With DFT (PBE), we obtain for O substituting for N in willemite-II Si3N4 (space group I-43d) (1 in 16) (remark: doubtful) a net spin moment of the cell of 0.252 μB and a largest spin moment on one atom of 0.059 μB.